amorphous multicomponent oxide with In, Ga and Zn cations in a mole ratio of 1:1:2, O atom (neighbours Ga at 1.81 Å (which has 4 O), Ga at 1.99 Å (4 O), In at 2.13 Å (4 O); 2.36 Å from the defect) at an O vacancy with one H 2.2 Å away (charge -1; as H on metal; the missing O was bonded to 2 Ga and 1 Zn; the metals nearest to the vacant site are Ga at 1.6 Å, Zn at 1.7 Å, Ga at 2.7 Å, Zn at 3.1 Å and Zn at 3.2 Å)
functional: LAK ΔSCF on r²SCAN geometries
remark: not checked against measurements; a learned potential made the glass; metals trap two of the electrons, and in HSE06 such forms are almost never as stable as charge +1; includes a lasting rearrangement of the glass; without the cell's charged background, about 0.2 eV higher per unit of positive charge
EB(O 1s) − ⟨EB(O 1s, defect-free film)⟩: 0.00 eV

initially clean Al(110) with 26.7 O atoms added per nm², recoil ejection of O from the surface, primary knock-on atom O in the topmost position, 2 O–Al bonds to the slab, directed along the normal toward vacuum, 0.90 nm² cell, 0 K
functional: RPBE on r²SCAN geometries
remark: the same calculation in r2SCAN missed its lab check on differences between elements' cohesive energies
energy required to fully detach neutral O without re-optimisation of any atomic positions: 8.38 eV